According to RPBE+D3, lithium orthothiophosphate (Li₃PS₄) (space group I4̄2m) (ε_[110] = +1%, uniaxial) has a strain energy of 0.103 meV/atom and a uniaxial stress (tension positive) of 0.212 GPa.

At the PBE+D3 level, SnSSe (space group P63mc) (-0.75% biaxial strain in the (0001) plane) shows a strain energy of 1.143 meV/atom and a mean in-plane stress (negative in compression) of -0.983 GPa.

According to DFT (LDA), rhombohedral potassium niobium oxide (space group R3m) (biaxially strained by +2% in the (0001) plane, cell otherwise fixed) has a strain energy of 11.38 meV/atom and a mean in-plane stress (negative in compression) of 6.875 GPa.

According to PET-OMAD-S (machine-learned potential), lautite (AsCuS) ((001) biaxial strain, ε = +2%) has a strain energy of 3.819 meV/atom and a mean in-plane stress (negative in compression) of 1.553 GPa.

According to PBE+D3(BJ), α-cristobalite germanium oxide ((110) biaxial strain, ε = -1.6%) has a strain energy of 1.150 meV/atom and a mean in-plane stress (negative in compression) of -0.753 GPa.

According to DFT-PBEsol, 4H diamond (carbon) (ε_[0001] = -0.8%, uniaxial) has a strain energy of 1.522 meV/atom and a uniaxial stress (tension positive) of -10.48 GPa.

According to MACE-MPA-0 (machine-learned potential), InPd (space group Pm3̄m) (ε_[110] = -2%, uniaxial) has a strain energy of 1.340 meV/atom and a uniaxial stress (tension positive) of -1.187 GPa.

According to DFT-PBEsol, MgZn2Te3 (space group P3m1) (-1.6% biaxial strain in the (11-20) plane) has a strain energy of 3.854 meV/atom and a mean in-plane stress (negative in compression) of -1.225 GPa.

According to DFT-r2SCAN, HgSeTe₂Zn₂ (space group P3m1) (biaxially strained by +4.5% in the (101̄0) plane, cell otherwise fixed) has a strain energy of 38.21 meV/atom and a mean in-plane stress (negative in compression) of 4.238 GPa.

At the rev-vdW-DF2 level, BiGeSbTe₄ (space group R3m) (ε_[11̄00] = +1.6%, uniaxial) shows a strain energy of 1.070 meV/atom and a uniaxial stress (tension positive) of 0.698 GPa.

According to PET-OMat-S (machine-learned potential), O₄TiV (space group P2₁/c) ((001) biaxial strain, ε = -1.5%) has a strain energy of 5.615 meV/atom and a mean in-plane stress (negative in compression) of -5.745 GPa.

At the DFT-PBE level, NbRuB (space group P-62m) (-1.5% uniaxial strain along [11-20]) (remark: doubtful) shows a strain energy of 3.036 meV/atom.

According to MACE-MPA-0+D3(BJ) (machine-learned potential), In2S3 (space group I41/amd) (-1.5% biaxial strain in the (001) plane) has a strain energy of 1.740 meV/atom and a mean in-plane stress (negative in compression) of -0.791 GPa.

According to DFT-r2SCAN, Al₂NbO₈Ta (space group Pnc2) ((100) biaxial strain, ε = -0.75%) has a strain energy of 1.732 meV/atom and a mean in-plane stress (negative in compression) of -3.442 GPa.

At the SevenNet-l3i5 (machine-learned potential) level, bismuth oxide fluoride (BiOF) (space group R3̄m) ((0001) biaxial strain, ε = -2.4%) shows a strain energy of 7.999 meV/atom and a mean in-plane stress (negative in compression) of -3.351 GPa.

At the MACE-MPA-0 (machine-learned potential) level, HgBa2Ca2Cu3O8 (space group P4/mmm) (+1.6% uniaxial strain along [100]) shows a strain energy of 1.730 meV/atom and a uniaxial stress (tension positive) of 2.221 GPa.